EAM (force field) predicts that TiAg3 (Pm-3m) has a bulk modulus of 109 GPa. LAK gives CsAlO2 (Fd-3m) a bulk modulus of 105 GPa.